Simulation summary

[optB88-vdW//r2SCAN+rVV10] amorphous Al2O3 with 7.2 OH per nm², reaction O-[C3H9Si]* + MoF6 → O-MoF5* + [C3H9Si]F at a full inhibitor layer of (dimethylamino)trimethylsilane (bound by SiMe3(NMe2) + H* → SiC3H9* + C2H7N; 2.7 per nm²), less one molecule per cell,, 1.11 nm² cell (remark: not checked against measurements; an unconfirmed saddle; one patch of a glass that a learned potential made; the slab has a lower form): transition-state energy (relative to the separated reactants) = 0.11 eV, activation barrier (from the adsorbed state) = 1.07 eV
[ωB97M-V//r2SCAN+rVV10] amorphous SiO2 with 4.1 OH per nm², reaction O-H* + Ru(tmm)(CO)3 → O-Ru(CO)3(tmm·H)* (Ru(tmm)(CO)3 = tricarbonyl(trimethylenemethane)ruthenium) at a full inhibitor layer of 2,2,6,6-tetramethyl-3,5-heptanedione (enol) (bound by Hthd + OH* → C11H19O2* + H2O; 1.4 per nm²), less one molecule per cell,, 1.45 nm² cell (remark: not checked against measurements; one patch of a glass that a learned potential made; the slab has a lower form): transition-state energy (relative to the separated reactants) = 0.27 eV, activation barrier (from the adsorbed state) = 1.15 eV, shift of the transition-state energy by the inhibitor (inhibited less uninhibited surface, each at its best site) = 0.13 eV, reaction energy (from the separated reactants to the adsorbed products) = -1.01 eV
[rev-vdW-DF2//r2SCAN+rVV10] pristine Ru(0001), reaction Ru(EtCp)2 → C14H17Ru* + H* (by C-H scission; Ru(EtCp)2 = bis(ethylcyclopentadienyl)ruthenium) at a full inhibitor layer of 1,2-ethanedithiol (bound by ethanedithiol → C2H5S2* + ½ H2; 3.2 per nm²), 1.57 nm² supercell (remark: not checked against measurements; the inhibitors move aside, over an unknown barrier): transition-state energy (relative to the separated reactants) = 0.60 eV, activation barrier (from the adsorbed state) = 1.27 eV, shift of the transition-state energy by the inhibitor (inhibited less uninhibited surface, each at its best site) = 2.44 eV
[r2SCAN+rVV10] model Ru native oxide: disordered RuO₂ overlayer on Ru(0001), 3.8 OH per nm², reaction SiMe3(NMe2) → C5H14NSi* + H* (by C-H scission; SiMe3(NMe2) = (dimethylamino)trimethylsilane), 1.57 nm² supercell (remark: this method missed its lab check on barriers; one patch of a glass that a learned potential made): transition-state energy (relative to the separated reactants) = -0.26 eV
[RPBE//r2SCAN+rVV10] pristine W(110), reaction Ru(dmpd)2 → C14H21Ru* + H* (by C-H scission; Ru(dmpd)2 = bis(2,4-dimethylpentadienyl)ruthenium), 1.13 nm² supercell (remark: r2SCAN+rVV10 missed its lab check on barriers; crowded by its periodic images): transition-state energy (relative to the separated reactants) = -0.72 eV
[RPBE//r2SCAN+rVV10] pristine Cu(111), reaction C4H10N* + H2 → BuNH2 + H* at a full inhibitor layer of butylamine (bound by BuNH2 → C4H10N* + ½ H2; 6.1 per nm²), 1.48 nm² supercell (remark: r2SCAN+rVV10 missed its lab check on layers' densities and losses; a higher saddle may lie on the way; an unconfirmed saddle; the saddle may be that of another motion): transition-state energy (relative to the separated reactants) = 1.12 eV, largest barrier from a minimum on the path itself = 0.18 eV
[rev-vdW-DF2 on r2SCAN+rVV10 geometries] amorphous SiOCN network in which 11% of the atoms are hydrogen (simulation cell Si₄₀O₄₀N₁₈C₁₀H₁₄), reaction Si-C + NH3 → Si-NH2 + H-C of one molecule with one Si-C bond, mean from a sample of 3 typical bonds (remark: barely checked against measurements; the glass is a bond-switching model; probably about 0.2 eV too low, to judge by coupled cluster on molecules): transition-state energy (relative to the free gas and the empty glass) = 2.16 eV
[ωB97M-V//r2SCAN+rVV10] amorphous Si3N4 with 4.3 NH2 and 4.3 NH per nm², reaction N-H* + HfCp(NMe2)3 → N-Hf(C5H5)(NMe2)2* + HNMe2 (HfCp(NMe2)3 = (cyclopentadienyl)tris(dimethylamido)hafnium) at a full inhibitor layer of benzotriazole (bound by benzotriazole + NH2* → C6H4N3* + NH3; 3.4 per nm²), less one molecule per cell,, 1.16 nm² cell (remark: not checked against measurements; its edge-sharing tetrahedra may be unusually reactive; one patch of a glass that a learned potential made; the slab has a lower form): transition-state energy (relative to the separated reactants) = 0.32 eV, activation barrier (from the adsorbed state) = 1.53 eV, shift of the transition-state energy by the inhibitor (inhibited less uninhibited surface, each at its best site) = 0.86 eV, reaction energy (from the separated reactants to the adsorbed products) = 0.02 eV, reaction energy (from the separated reactants to the separated products) = 0.04 eV
[PBE0-D3(BJ) on r2SCAN+rVV10 geometries] non-crystalline SiC hydrogenated to 42 at.% H (cell formula Si₄₀C₄₄H₆₀), reaction Si-Si + H2O → Si-OH + H-Si of one molecule with one Si-Si bond, at one 2.4 Å Si–Si bond selected for a low-lying TS, attacked centre linked to 3 C and 1 Si, leaving centre to 3 C and 1 Si with its back bonds at 96°, 101° and 118° to that bond (remark: barely checked against measurements; the glass is a bond-switching model; other bonds change too; probably about 0.2 eV too low, to judge by coupled cluster on molecules): transition-state energy (relative to the free gas and the empty glass) = 1.42 eV, activation barrier (from the molecule's lowest state beside the bond) = 1.79 eV
[r2SCAN+rVV10] amorphous Si2N2O, reaction Si-N + NH3 → Si-NH2 + H-N of one molecule with one Si-N bond, at one 1.72 Å bond picked as typical, with the attacked Si bonded to 4 N, and the leaving N to 3 Si at angles of 118° and 128° to the bond (remark: barely checked against measurements; a learned potential made the glass; probably about 0.2 eV too low, to judge by coupled cluster on molecules; the attacked bond doesn't fully break): transition-state energy (relative to the free gas and the empty glass) = 2.69 eV, activation barrier (from the molecule's lowest state beside the bond) = 1.98 eV
[r2SCAN+rVV10] TiO₂ (amorphous), reaction Ti-O + H2O → Ti-OH + H-O of one molecule with one Ti-O bond, one site picked for a low-lying product, d(Ti–O) = 1.82 Å, ∠Ti–O–Ti = 146°, attacked Ti bound to 5 O, leaving O to 2 Ti (remark: barely checked against measurements; a learned potential made the glass; other bonds change too; probably about 0.2 eV too low, to judge by coupled cluster on molecules; the search is unsure in glasses with a metal; the attacked bond doesn't fully break): transition-state energy (relative to the free gas and the empty glass) = 0.60 eV, activation barrier (from the molecule's lowest state beside the bond) = 0.37 eV
[r2SCAN on r2SCAN+rVV10 geometries] organosilicate glass (SiCOH) with one methyl group to each Si (modelled as Si22C22O33H66), reaction Si-O + HF → Si-F + H-O of one molecule with one Si-O bond, at one 1.63 Å bond picked as typical, with the attacked Si bonded to 3 O and 1 C, and the leaving O to 2 Si at an angle of 148° to the bond (remark: barely checked against measurements; the glass is a bond-switching model; probably about 0.2 eV too low, to judge by coupled cluster on molecules; a higher saddle may lie on the way): transition-state energy (relative to the free gas and the empty glass) = 0.98 eV, activation barrier (from the molecule's lowest state beside the bond) = 1.27 eV